Simulation summary

Task: estimate the HISS result for an Al vacancy near the interface of SiO2 on the polar faces of Al0.25Ga0.75N (1.4 Å into the Al0.25Ga0.75N from interface 2, the N face, (000-1), of Al0.25Ga0.75N against SiO2, at a site bonded to 4 N) (remark: one site in one model; the defect moves or rebonds away from this site; includes a wider rearrangement of the stack; not converged with the cell's size; the same calculation in HSE06 missed its lab check).
Answer: energy of the +3/+2 transition level relative to the valence-band edge of Al₀.₂₅Ga₀.₇₅N 1.39 eV and energy of the +2/+1 transition level relative to the valence-band edge of Al₀.₂₅Ga₀.₇₅N 1.59 eV

Q: What does DFT-HSE06 give for a V_N–F complex near the Al₂O₃/Al₀.₂₅Ga₀.₇₅N(0001) interface (1.5 Å into the Al0.25Ga0.75N from interface 1, the Ga face, (0001), of Al0.25Ga0.75N against Al2O3) (remark: one site in one model; this method missed its lab check)?
A: The energy of the +2/0 transition level relative to the valence-band edge of Al₀.₂₅Ga₀.₇₅N is 2.49 eV.